DFT results

| Crystal | Space group | System | expt. | Theory | Remark | Result |
|---|---|---|---|---|---|---|
| Sr2ZrRuO6 | I4/m | -1% biaxial strain in the (001) plane | - | MACE-MPA-0 (machine-learned potential) | - | energy relative to the unstrained cell 2.180 meV/atom; mean in-plane stress, positive in tension -2.600 GPa |
| Ta2WMo2C5 | P3m1 | +1% biaxial strain in the (0001) plane | - | PET-OMAD-S (machine-learned potential) | - | volume 11 Å³/atom |
| ordered W0.75Mo0.25Se2 | Pmm2 | +3.6% uniaxial strain along [010] | - | PET-OMat-S+D3(BJ) (machine-learned potential) | - | volume 21 Å³/atom |
| Cu4HfSnO8 | P2/m | on the lattice of Cd4HfSnO8 | - | PBE | - | net moment 0.1 μB/atom |
| NaYF2I2 | R3m | - | - | PBE+D3(BJ) | - | volume 26 Å³/atom |
| GdCu8P4 | I4/m | - | - | PBE+U | - | largest spin moment on one atom 6.900 μB |
| Cu2ZnSnS4 | I-4 | +3.38% shear strain between [100] and [001] | - | LDA | - | calculated band gap 0.2 eV |
| Si4C3Ge | Cm | - | - | SCAN | - | density of states within about 0.2 eV of the Fermi level 0.130 states/eV per atom |
| SrCdRuO4 | I4mm | - | - | PBEsol | - | energy of formation -1.5 eV/atom |
| Zn6SeTe5 | P-3m1 | - | - | PET-MAD-S 1.6 (machine-learned potential) | - | volume 23 Å³/atom |
| AuCu3-type LaSn3 | - | - | - | AM05 | doubtful | mean Fermi velocity 6.358 10⁵ m/s |
| Cs4SnPBr3 | P-6m2 | - | - | PBE | doubtful | density of states within about 0.2 eV of the Fermi level 0.199 states/eV per atom |
| V2Se5 | I4/mmm | - | - | RPBE | - | density of states within about 0.2 eV of the Fermi level 0.738 states/eV per atom |
| Rb5CuSe3 | P-62m | +2% biaxial strain in the (11-20) plane | - | r²SCAN | without LO-TO splitting | top optical phonon 178 cm-1 |
| HfSeTe | - | sheet, +4.8% biaxial strain in its plane | - | PBE | doubtful | ionization energy 5.1 eV |
| Ti2Ni2GeSi3 | Pm | - | - | SevenNet-l3i5 (machine-learned potential) | doubtful: it relaxed to a cell whose proportions differ from the given one's by over 8% | energy of formation -0.5 eV/atom |
| B1 LiCl | - | - | band gap 9.4 eV (rock salt, mostly low-temperature values) | PBE+D4 | - | calculated band gap 6.4 eV |
| InB2Sb2As | Imm2 | - | - | PBEsol | - | energy of formation 0.3 eV/atom |
| ScTaO4 | I-4m2 | - | - | MACE-MPA-0 (machine-learned potential) | - | lowest optical phonon at the zone centre (negative if imaginary) 93.37 cm⁻¹ |
| Co2Si-type Ni2Ge | - | - | - | WC | - | volume 12 Å³/atom |
| MnFe2 | C2/m | +1.5% biaxial strain in the (001) plane | - | LDA | - | net moment 0.0 μB/atom |
| CuPt-type In0.5Ga0.5P | - | - | - | PBEsol | - | volume 23 Å³/atom |
| YScO3 | P2/m | -1% biaxial strain in the (001) plane | - | LDA | - | hole mass (harmonic mean over directions) 0.869 m_e |
| CoCu | R-3m | - | - | PBEsol | - | density of states within about 0.4 eV of the Fermi level 0.977 states/eV per atom; spin polarisation near the Fermi level -63.51 %; largest spin moment on one atom 1.611 μB |